{"compound": "N3≡Ga• dangling bond near the HfO2/GaN(0001) interface", "system": "0.7 Å into the GaN from interface 1, the Ga face, (0001), of GaN against HfO2, total charge 0, reaction: Ga• + NH3 → Ga-NH2 + H", "method": "r2SCAN+rVV10", "remark": "one path at one site in one model; the released atom ends up bonded, not free; the products have a lower arrangement; the end differs between HSE06 and r2SCAN; not checked against measurements", "relative energy of the final state (zero: separated neutral dangling bond and NH3 gas molecule) [eV]": 0.42}